First-principles data

At the HSE level, Ga on Zr's site next to La on Zr's site in monoclinic ZrO2 in P21/c (charge -1, spin 1/2, about C1 symmetry, nucleus: O with 1 O at 2.12 Å and 3 Zr at 2.14 to 2.18 Å, with the most spin) (remark: this charge is never the stable one) shows an isotropic ¹⁷O HFCC of -73.0 MHz, a ¹⁷O anisotropic hfi parameter (A∥ − a)/2 of -82.3 MHz, a ¹⁷O quadrupole coupling constant of -7.16 MHz, an asymmetry parameter of the electric-field-gradient (EFG) tensor of 0.19, a N↑ − N↓ in the atom's Voronoi cell of 0.503 electrons and an atomic s spin population ρs (PAW sphere) of 0.012 electrons.

According to HSE, Co at the Ti position (Co_Ti) in anatase titanium(IV) oxide (charge -2, spin 3/2, about C2 symmetry, nucleus: O with 2 Ti at 1.83 to 1.92 Å and 1 Co at 2.02 Å, 2.02 Å from the atom with the most spin, mean of 2 alike) has an isotropic ¹⁷O HFCC of -14.2 MHz, a ¹⁷O anisotropic hfi parameter (A∥ − a)/2 of -1.61 MHz, a ¹⁷O quadrupole coupling constant of -0.94 MHz, an asymmetry parameter of the electric-field-gradient (EFG) tensor of 0.31, a N↑ − N↓ in the atom's Voronoi cell of 0.031 electrons and an atomic s spin population ρs (PAW sphere) of 0.005 electrons.

At the r²SCAN on HSE06 geometries level, a Hf–S defect pair (Hf_Si–S_O) in low quartz (silicon(IV) oxide) (charge -1, spin 1/2, about C1 symmetry, nucleus: O with 2 Si at 1.59 to 1.64 Å, 3.82 Å from the atom with the most spin) (remark: this charge is never the stable one; in a test radical the isotropic part was over 25% off the all-electron value) shows an isotropic ¹⁷O HFCC of -21.4 MHz and a ¹⁷O anisotropic hfi parameter (A∥ − a)/2 of -4.58 MHz.

At the r²SCAN on HSE06 geometries level, B on Mg's site next to Ti on Mg's site in MgO in Fm-3m (charge -1, spin 1, about Cs symmetry, nucleus: O with 5 Mg at 1.96 to 2.07 Å, 3.68 Å from the atom with the most spin, mean of 2 alike) (remark: in a test radical the isotropic part was over 25% off the all-electron value) shows an isotropic ¹⁷O HFCC of -11.4 MHz and a ¹⁷O anisotropic hfi parameter (A∥ − a)/2 of -2.11 MHz.

At the r²SCAN on HSE06 geometries level, a Fe–Li defect pair (Fe_Ga–Li_Ga) in monoclinic gallium sesquioxide (charge -2, spin 5/2, on the Ga site with 6 O at a mean 2.00 Å and the Ga site with 6 O at a mean 2.00 Å, about C1 symmetry, nucleus: O with 1 Ga at 1.79 Å, 1 Fe at 1.86 Å and 1 Li at 2.06 Å, 1.86 Å from the atom with the most spin) (remark: in a test radical the isotropic part was over 25% off the all-electron value) shows an isotropic ¹⁷O HFCC of -18.4 MHz and a ¹⁷O anisotropic hfi parameter (A∥ − a)/2 of -2.07 MHz.

According to DD-PBE0 on HSE06 geometries, a C–Ti defect pair (C_O–Ti_Hf) in hafnium zirconate in Pc (polar orthorhombic phase, Hf and Zr in alternate (001) planes, charge +1, spin 1/2, on the O site with 2 Hf and 1 Zr at a mean 2.11 Å, about C1 symmetry, nucleus: O with 1 C at 1.38 Å, 1 Ti at 1.98 Å and 1 Zr at 2.27 Å, 1.38 Å from the atom with the most spin) (remark: this charge is never the stable one) has an isotropic ¹⁷O HFCC of -15.5 MHz, a ¹⁷O anisotropic hfi parameter (A∥ − a)/2 of -26.3 MHz, a ¹⁷O quadrupole coupling constant of -5.75 MHz and a N↑ − N↓ in the atom's Voronoi cell of 0.156 electrons.

According to PBEsol on HSE06 geometries, a Si–Zr defect pair (Si_Hf–Zr_Hf) in monoclinic hafnium(IV) oxide (charge -1, spin 1/2, about C1 symmetry, nucleus: O with 3 Hf at 2.07 to 2.13 Å, 2.75 Å from the atom with the most spin) has an isotropic ¹⁷O HFCC of -43.1 MHz, a ¹⁷O anisotropic hfi parameter (A∥ − a)/2 of -4.63 MHz, a ¹⁷O quadrupole coupling constant of 0.70 MHz and a N↑ − N↓ in the atom's Voronoi cell of 0.053 electrons.

According to PBEsol on HSE06 geometries, a F–Ge defect pair (F_O–Ge_Al) in alpha-aluminum(III) oxide in R-3c (charge -1, spin 1/2, about C1 symmetry, nucleus: O with 4 Al at 1.88 to 1.96 Å, 2.91 Å from the atom with the most spin) (remark: this charge is never the stable one) has an isotropic ¹⁷O HFCC of -63.5 MHz, a ¹⁷O anisotropic hfi parameter (A∥ − a)/2 of -5.18 MHz, a ¹⁷O quadrupole coupling constant of 2.44 MHz and a N↑ − N↓ in the atom's Voronoi cell of 0.056 electrons.

According to DD-PBE0 on HSE06 geometries, F on O's site next to F on O's site in ZrSiO4 in I41/amd (charge +1, spin 1/2, about C2 symmetry, nucleus: O with 1 Si at 1.63 Å and 2 Zr at 2.16 to 2.24 Å, 2.24 Å from the atom with the most spin, mean of 2 alike) (remark: this charge is never the stable one) has an isotropic ¹⁷O HFCC of 1.39 MHz, a ¹⁷O anisotropic hfi parameter (A∥ − a)/2 of -0.69 MHz, a ¹⁷O quadrupole coupling constant of -3.09 MHz and a N↑ − N↓ in the atom's Voronoi cell of 0.009 electrons.

At the PBEsol on HSE06 geometries level, a Si–vacancy defect pair (Si_Ge–V_O) in rutile germanium(IV) oxide (charge +1, spin 1/2, about C2v symmetry, nucleus: O with 3 Ge at 1.88 to 1.90 Å, 1.9 Å from the atom with the most spin, mean of 4 alike) (remark: this charge is never the stable one) shows an isotropic ¹⁷O HFCC of -45.7 MHz, a ¹⁷O anisotropic hfi parameter (A∥ − a)/2 of -5.01 MHz, a ¹⁷O quadrupole coupling constant of 7.79 MHz and a N↑ − N↓ in the atom's Voronoi cell of 0.039 electrons.

At the DD-PBE0 on HSE06 geometries level, Pt at the Zn position (Pt_Zn) in wurtzite zinc monoxide in P63mc (charge -1, spin 1/2, about Cs symmetry, nucleus: O with 4 Zn at 1.96 to 1.99 Å, 3.09 Å from the atom with the most spin) shows an isotropic ¹⁷O HFCC of -47.5 MHz, a ¹⁷O anisotropic hfi parameter (A∥ − a)/2 of -6.80 MHz, a ¹⁷O quadrupole coupling constant of 0.49 MHz and a N↑ − N↓ in the atom's Voronoi cell of 0.049 electrons.

According to PBEsol on HSE06 geometries, Ag on Sn's site in rutile SnO2 in P42/mnm (charge 0, spin 1/2, about C2h symmetry, nucleus: O with 1 Ag at 2.02 Å and 2 Sn at 2.08 Å, 2.02 Å from the atom with the most spin, mean of 2 alike) has an isotropic ¹⁷O HFCC of -19.5 MHz, a ¹⁷O anisotropic hfi parameter (A∥ − a)/2 of -5.54 MHz, a ¹⁷O quadrupole coupling constant of 8.98 MHz and a N↑ − N↓ in the atom's Voronoi cell of 0.033 electrons.

At the PBEsol on HSE06 geometries level, an Al–Si defect pair (Al_Si–Si_Hf) in hafnon (hafnium(IV) silicate) (charge 0, spin 1/2, about C1 symmetry, nucleus: O with 1 Si at 1.78 Å and 1 Al at 1.87 Å, with the most spin) (remark: a lower, rearranged state exists) shows an isotropic ¹⁷O HFCC of -57.3 MHz, a ¹⁷O anisotropic hfi parameter (A∥ − a)/2 of -72.0 MHz, a ¹⁷O quadrupole coupling constant of 8.72 MHz and a N↑ − N↓ in the atom's Voronoi cell of 0.461 electrons.